Computed values

amorphous Ta86Nb14 oxide by r2SCAN+rVV10 (remark: a learned potential made the glass) => electronic dielectric constant 4.46, static dielectric constant 23.1
non-crystalline Hf₀.₆₅Pb₀.₂₅Si₀.₁O₁.₇₅ by r2SCAN+rVV10 (remark: a learned potential made the glass) => electronic dielectric constant 4.27, static dielectric constant 18.4
non-crystalline Hf₀.₅₉Si₀.₄₁OxNy (N/(N+O) = 0.33) by r2SCAN+rVV10 (remark: a learned potential made the glass) => electronic dielectric constant 4.25, static dielectric constant 14.6
non-crystalline Zr₀.₄₉Si₀.₃₅Hf₀.₁₆O₂ by r2SCAN+rVV10 (remark: a learned potential made the glass) => electronic dielectric constant 3.75, static dielectric constant 14.9